Compound & System & Theory & Remark & Result \\
\hline
pristine TiN(100) & bis(acetylacetonato)dioxomolybdenum adsorbed on a full inhibitor layer of aniline (bound by aniline → C6H6N* + ½ H2; 4.5 per nm²), cell footprint 1.78 nm² & transition-state theory on r2SCAN+rVV10 & not checked against measurements; its electronic state is in doubt; with estimated vibrations & log10 of the rate coefficient for molecular desorption in s⁻¹ at 150 °C 11.8 \\
amorphous HfO2 with 6.7 OH per nm² & tetrakis(dimethylamido)hafnium adsorbed on a full inhibitor layer of octylphosphonic acid (bound by OctPO3H2 + OH* → PC8H17O3* + H* + H2O; 5.0 per nm²), less one molecule per cell,, 1.19 nm² cell & transition-state theory on optB88-vdW//r2SCAN+rVV10 & not checked against measurements; one patch of a glass that a learned potential made; the reference layer relaxed to a lower form; with estimated vibrations & log10 of the rate coefficient for molecular desorption in s⁻¹ at 150 °C 7.8; log10 of the rate coefficient for molecular desorption in s⁻¹ at 250 °C 10.0; log10 of the rate coefficient for molecular desorption in s⁻¹ at 350 °C 11.4 \\